## amorphous InGaZnO4 of low density (4.75 g/cm³), O atom (bonded to 2 In and 1 Ga at 1.81 to 2.31 Å), defect-free, quenched sample 6
r2SCAN with semicore states results
remark: such values missed their lab check; a learned potential made the glass
quadrupole coupling C_Q of ¹⁷O: -4.35 MHz